Computed values

At the r²SCAN on HSE06 geometries level, Ta<sub>Hf</sub>–Mg<sub>Hf</sub> in polar orthorhombic HfO<sub>2</sub> [Pca2<sub>1</sub>, No. 29] (charge -2, spin 1/2, about C1 symmetry, nucleus: Hf with 7 O at 1.98 to 2.27 Å, 3.88 Å from the atom with the most spin) (remark: the electron may be partly the host's own) shows an integrated spin magnetization in the atom's Voronoi volume of 0.006 electrons. According to r²SCAN+rVV10, the reaction O-H* + O-InMe(dmp)* → (O)2In(dmp)* + CH4 (later ligand exchange; following O-H* + InMe2(dmp) → O-InMe(dmp)* + CH4; the grafted In is bonded to one O and one OH of the surface; dmp = 3-dimethylaminopropyl) on hydroxylated In<sub>2</sub>O<sub>3</sub> (bixbyite) (111), 3.4 bridging OH/nm^2 (surface supercell of 1.78 nm²) has a ΔE<sub>ZPE</sub> of activation of -0.05 eV. According to DFT-r2SCAN, one argon atom introduced into the amorphous Ta<sub>36</sub>Si<sub>14</sub>N<sub>50</sub> structure (in one cell, at the highest saddle of the easiest endless path, with nearby atoms N 2.44, N 2.45, Ta 2.48, Ta 2.55, Si 2.59, N 2.63, Si 2.67, N 2.74, N 2.76, Ta 2.95, Ta 3.01 Å away) (remark: a learned potential made the glass) has an Ar Bader charge of -0.17 e, an approximate partial atomic volume of argon of 15.6 Å³ and a greatest distance moved by a host atom (one of the silicon atoms) of 0.95 Å. According to rev-vdW-DF2 on r²SCAN+rVV10 geometries, the reaction Si-H + H2S → Si-SH + H2 of one molecule with one Si-H bond in hydrogenated amorphous SiC with 42 atomic percent hydrogen (simulated as Si<sub>40</sub>C<sub>44</sub>H<sub>60</sub>) (a single 1.49 Å bond taken as typical, Si under attack has 2 Si–H and 2 Si–C bonds, leaving H is bonded to 1 Si) (remark: not checked against measurements; the glass is a bond-switching model) has an insertion energy of the intact molecule from the gas phase to a site beside the bond in the empty glass of 0.33 eV. At the r²SCAN+rVV10 level, the band of the N-C stretch of CH3 bonded to N (mixed with the C-C stretch of CH3 bonded to C; the 3rd highest in wavenumber of 3 such; 3 modes per cell) at the reacting site after the step Hf(NEtMe)4 → Hf(NEtMe)3* + NEtMe* on p(2×2) asymmetric-dimer phase of bare Ge(100) (simulation cell of 1.3 nm²) (remark: not checked against measurements; the product may have lower forms) shows an out-of-plane IR intensity per cell of 16 km/mol. According to HSE06-D3(BJ)//r²SCAN+rVV10 with a ωB97M-V cluster correction, the reaction O-H* + Si2Cl6 → O-Si(SiCl3)Cl2* + HCl (first ligand exchange; SiCl3 = trichlorosilyl) on dried amorphous SiO2, with strained, exposed Si and 1.4 free OH per nm² (simulation cell of area 1.45 nm²) (remark: not checked against measurements; one patch of a glass that a learned potential made) has a reaction energy with reactants and products at infinite separation of -0.97 eV and a reaction energy from isolated reactants to adsorbed products (before desorption) of -0.72 eV. At the HSE06 on r²SCAN geometries level, an O atom (bonded to 1 In and 3 Zn; 3.05 Å from the defect) at an O vacancy (charge +2; the missing O was bonded to 1 In and 3 Zn; nearest metals Zn at 2.3 Å, Zn at 2.3 Å, Zn at 2.5 Å, In at 2.5 Å and Zn at 3.1 Å) in amorphous In-Zn oxide (In:Zn = 1:3) (remark: such values missed their lab check; a learned potential made the glass; includes a lasting rearrangement of the glass) shows a ¹⁷O NMR quadrupolar coupling parameter C_Q of -0.64 MHz. At the DFT-HSE06 level, interstitial Si in ScAl7N8 [Cm] (an ordered alloy) shows a minimum Si–N interatomic distance in charge state 0 of 1.68 Å. At the RPBE//rev-vdW-DF2 level, Al(N(CH<sub>3</sub>)<sub>2</sub>)3* -> Al(N(CH<sub>3</sub>)<sub>2</sub>)2* + N(CH<sub>3</sub>)<sub>2</sub>* on Al/Ni-terminated NiAl(110) with 3.0×10¹⁴ CH<sub>2</sub>CHCH<sub>2</sub> cm⁻² preadsorbed (A = 1.64 nm²) (remark: the layer rearranges into a higher form than its reference, and a lower one may exist; the reactant is unbound in this method, so this means little) shows an activation energy from the adsorbed reactant of 0.95 eV. At the HSE06-D3(BJ)//r²SCAN+rVV10 level, the reaction Al(NH3)* + NH3(g) → Al(NH3)2* at a top Al atom (originally bonded to 6 F) on α-AlF3(01-12) at its sixfold site (1.92 nm² cell) (remark: not checked against measurements; a state may be metastable) shows a reaction energy of ligand uptake of -0.12 eV. According to r²SCAN+rVV10, the reaction Hf-O + NH3 → Hf-NH2 + H-O of one molecule with one Hf-O bond in HfAl<sub>2</sub>O<sub>5</sub> with an amorphous structure (one 1.95 Å bond chosen for a low-energy saddle point, first coordination shell 6 O around the attacked Hf and 1 Al + 1 Hf around the leaving O, whose bond angle is 161°) (remark: a learned potential made the glass; other bonds change too; the attacked bond doesn't fully break; includes a lasting rearrangement of the glass) has a ZPE of the transition state minus that of the free gas and the empty glass of 0.04 eV and a ZPE correction to the reaction energy (from the gas-phase molecule and pristine glass) of 0.14 eV. According to ωB97X-D3(BJ), the gas-phase formation of Pt(OOH)F<sub>5</sub> and HF from PtF<sub>6</sub> and H<sub>2</sub>O<sub>2</sub> by protonolysis (remark: a species has a lower, rearranged form) has a molar reaction entropy Δ<sub>r</sub>S at T = 298 K and p = 1 bar of 5.4 J/(mol K) and a ΣZPE(products) − ΣZPE(reactants) of -6.0 kJ/mol. At the DFT-HSE06 level, Ir on Pb's site in Pb2ZrTiO6 [R3m] (on the 3a site with 9 O neighbours at a mean 2.77 Å) shows a minimum Ir–O interatomic distance in charge state +4 of 1.86 Å, an Ir displacement from the ideal lattice site, charge state +4 of 0.50 Å, a minimum Ir–O interatomic distance in charge state +2 of 1.88 Å, an Ir displacement from the ideal lattice site, charge state +2 of 1.39 Å, a minimum Ir–O interatomic distance in charge state +1 of 1.96 Å and an Ir displacement from the ideal lattice site, charge state +1 of 1.38 Å. According to RPBE//rev-vdW-DF2, the surface reaction Al(CH<sub>3</sub>)<sub>2</sub>(ads) + Ti(CH<sub>3</sub>)Cl<sub>3</sub>(ads) → Al(CH<sub>3</sub>)<sub>2</sub>Cl(ads) + Ti(CH<sub>3</sub>)Cl<sub>2</sub>(ads) on Al-terminated Al<sub>3</sub>Ti(110) (remark: further bonds break past the saddle) has an activation energy relative to the separately adsorbed reactants of 0.56 eV. At the LAK on r²SCAN geometries level, an O atom (bonded to 2 In and 1 Ga; 3.95 Å from the defect) at interstitial H (charge -1; as a hydroxyl; nearest metals In at 2.7 Å, Zn at 2.7 Å, Zn at 2.7 Å, Ga at 2.9 Å and Zn at 3.0 Å) in amorphous In-Ga-Zn-O (In:Ga:Zn = 2:1:2) (remark: such values missed their lab check; a learned potential made the glass; metals trap two of the electrons, and in HSE06 such forms are almost never as stable as charge +1; includes a lasting rearrangement of the glass) shows a ¹⁷O NMR quadrupolar coupling parameter C_Q of 3.59 MHz. According to rev-vdW-DF2, HBr adsorbed on Pt(111), with a quarter layer of O in fcc hollows (2×2) (coverage 0.94 per nm², reacted: split into Br (on Pt) and H (on O), 1 Br-H bond opened) (remark: not checked against measurements; other products may be lower) has a reactive adsorption energy from the gas (negative if exothermic) of -1.16 eV.